When TiTaMo2 (#99) is calculated with PET-OMat-S (machine-learned potential), the elastic stiffness coefficient c44 is 52.35 GPa, the Poisson's ratio (Voigt–Reuss–Hill average) is 0.362, the longitudinal wave speed cL in a polycrystal is 4.983 km s⁻¹, the isotropic aggregate VS is 2.319 km s⁻¹ and the θD^el is 305.4 K.
When CuHg2AlS4 (#82) is calculated with HSE06 hybrid DFT, the elastic stiffness coefficient c44 is 35.45 GPa, the Poisson's ratio (Voigt–Reuss–Hill average) is 0.322, the longitudinal wave speed cL in a polycrystal is 4.069 km s⁻¹, the isotropic aggregate VS is 2.084 km s⁻¹ and the θD^el is 248.1 K.
We ran Stillinger-Weber (force field) on HgZn2Se2Te (#156) and found that its elastic stiffness coefficient c44 is 18.48 GPa, its Poisson's ratio (Voigt–Reuss–Hill average) is 0.332, its longitudinal wave speed cL in a polycrystal is 3.773 km s⁻¹, its isotropic aggregate VS is 1.893 km s⁻¹ and its θD^el is 212.7 K.
When Ti4SbN2S (P-6m2) is calculated with PET-MAD-S 1.6 (machine-learned potential), the elastic stiffness coefficient c44 is 74.98 GPa, the Poisson's ratio (Voigt–Reuss–Hill average) is 0.276, the longitudinal wave speed cL in a polycrystal is 6.600 km s⁻¹, the isotropic aggregate VS is 3.671 km s⁻¹ and the θD^el is 513.1 K.
We ran MACE-MPA-0 (machine-learned potential) on Mg7In2 (P-31m) and found that its elastic stiffness coefficient c44 is 12.70 GPa, its Poisson's ratio (Voigt–Reuss–Hill average) is 0.346, its longitudinal wave speed cL in a polycrystal is 4.114 km s⁻¹, its isotropic aggregate VS is 1.996 km s⁻¹ and its θD^el is 233.4 K.
When In2GaTe2Se (#107) is calculated with SevenNet-0 (machine-learned potential), the elastic stiffness coefficient c44 is 6.71 GPa, the Poisson's ratio (Voigt–Reuss–Hill average) is 0.341, the longitudinal wave speed cL in a polycrystal is 2.706 km s⁻¹, the isotropic aggregate VS is 1.328 km s⁻¹ and the θD^el is 144.9 K.
When Hf3ZrSe8 (R-3m) is calculated with rev-vdW-DF2, the elastic stiffness coefficient c44 is 3.65 GPa, the ΔE_mix vs. R-3m ZrSe2 and R-3m HfSe2 is 0.451 meV per atom and the Poisson's ratio (Voigt–Reuss–Hill average) is 0.286.
When CoPd4Ni3 (#156) is calculated with PET-OMat-S (machine-learned potential), the elastic stiffness coefficient c44 is 42.46 GPa, the Poisson's ratio (Voigt–Reuss–Hill average) is 0.356, the longitudinal wave speed cL in a polycrystal is 4.936 km s⁻¹, the isotropic aggregate VS is 2.332 km s⁻¹ and the θD^el is 330.1 K.
We ran Stillinger-Weber (force field) on ordered Cd0.6Hg0.4S0.4Se0.6 (#160) and found that its elastic stiffness coefficient c44 is 26.25 GPa and its Poisson's ratio (Voigt–Reuss–Hill average) is 0.282.
We ran PET-MAD-S 1.6 (machine-learned potential) on KBaBi (P63/mmc) and found that its elastic stiffness coefficient c44 is 17.00 GPa, its Poisson's ratio (Voigt–Reuss–Hill average) is 0.233, its longitudinal wave speed cL in a polycrystal is 2.748 km s⁻¹, its isotropic aggregate VS is 1.621 km s⁻¹ and its θD^el is 155.3 K.
When RuRh8 (#139) is calculated with PET-OMat-S (machine-learned potential), the elastic stiffness coefficient c44 is 179.9 GPa, the Poisson's ratio (Voigt–Reuss–Hill average) is 0.253, the longitudinal wave speed cL in a polycrystal is 6.059 km s⁻¹, the isotropic aggregate VS is 3.486 km s⁻¹ and the θD^el is 478.1 K.
When SrAu2P (#119) is calculated with SevenNet-0 (machine-learned potential), the elastic stiffness coefficient c44 is 6.38 GPa and the Poisson's ratio (Voigt–Reuss–Hill average) is 0.425.